Calculated properties

Calculations on Ga2 Ru1 in Fddd (biaxially strained by +0.75% in the (001) plane) with MACE-MPA-0 (machine-learned potential) yield a volume of 14.6 Å³/atom.